Crystal	Symmetry	Method	Remark	Result
La3RuBi	Pnma	r2SCAN+rVV10	-	resistivity times mean free path along worst axis 126 ×10⁻¹⁶ Ω m²
Bi2HfS5	Cmcm	r2SCAN+rVV10	-	nearest neighbours (Hf–S) 2.48 Å; nearest neighbours (Bi–S) 2.65 Å
Na3Sr3AlAs4	P63mc	r2SCAN+rVV10	-	electrons per atom (filled shells, Al 3p) 2.0; electrons per atom (filled shells, As 4s) 1.7; band centre from the valence band top (filled shells, As 4s) -9.68 eV; electrons per atom (filled shells, As 4p) 4.7; band centre from the valence band top (filled shells, As 4p) -1.40 eV
Y2Ga2Al3	C2/m	r2SCAN	-	elastic constant (C11) 165 GPa; elastic constant (C12) 38.0 GPa; elastic constant (C13) 43.9 GPa; elastic constant (C22) 157 GPa; elastic constant (C23) 61.2 GPa; elastic constant (C33) 136 GPa
BiBS3O12	C2/c	r2SCAN	-	r2SCAN gap without the coupling 5.11 eV
Nb2CrRu	Fm-3m	r2SCAN	-	absorption of a small sphere in water (400 to 700 nm) 8.4 μm²/μm³; absorption of a small sphere in water (700 to 1350 nm) 2.0 μm²/μm³
HfV8W3	P3m1	r2SCAN	metallic, and in good metals electrons carry most of the heat	bulk over shear modulus 2.68; longitudinal sound speed 5.55 km/s; transverse sound speed 2.77 km/s; mean sound speed 3.11 km/s; Debye temperature 379 K; minimum lattice thermal conductivity 1.0 W/(m K)
ScMg2Pd2Ga	Pmc21	r2SCAN	-	unscreened plasma energy of free electrons 4.15 eV; least unscreened plasma energy over polarisations 3.52 eV; lowest plasmon 11.51 eV; plasmonic quality −ε1/ε2 at 633 nm 0.49; sunlight absorbed by an opaque piece 33 %; daylight through a 10 nm film 26 %
(C4H4N2)(C6H2O2F4)	P-1	r2SCAN+rVV10	-	electron density of states mass 10 m_e; effective density of conduction states at 300 K 8.3e+20 per cm³; distance to the next conduction band 1.03 eV; hole mass 9.8 m_e; hole density of states mass 12 m_e; effective density of valence states at 300 K 1e+21 per cm³
K2BiPuO6	Fm-3m	HSE06	-	computed least direct gap 2.13 eV
Y2Rh5GaB2	P4/mbm	r2SCAN	-	electrons per atom (filled shells, Y 4d) 2.0; band centre from the Fermi level (filled shells, Y 4d) -3.26 eV; electrons per atom (filled shells, Rh 4d) 8.2; band centre from the Fermi level (filled shells, Rh 4d) -2.98 eV; electrons per atom (filled shells, Ga 4s) 1.1; band centre from the Fermi level (filled shells, Ga 4s) -7.11 eV
SrCo2GaN	Cmcm	r2SCAN	-	volume 14.9 Å³/atom
Na2Cu2CrTe4	C2/m	r2SCAN	-	electrons per atom (filled shells, Te 5p) 4.8; band centre from the Fermi level (filled shells, Te 5p) -2.68 eV
PtV2Se7	C2/m	r2SCAN+rVV10	-	nearest neighbours (V–Se) 2.39 Å; nearest neighbours (Pt–Se) 2.48 Å; nearest neighbours (Se–Se) 2.52 Å
MgIr2O6	P42/mnm	r2SCAN	-	mean Bader basin volume (Mg) 4.4 Å³; mean Bader basin volume (Ir) 11.4 Å³; mean Bader basin volume (O) 11.3 Å³
Cs2Ni3Se4	Fmmm	HSE06	-	computed band gap 1.95 eV